According to HSE06, Ag2AsNaPSc (P321, trigonal) (remark: doubtful: it includes the strain energy of another functional's geometry) has a formation energy referenced to the P-62m phases of NaScAg2As2 and NaScAg2P2 of 9.926 meV atom⁻¹.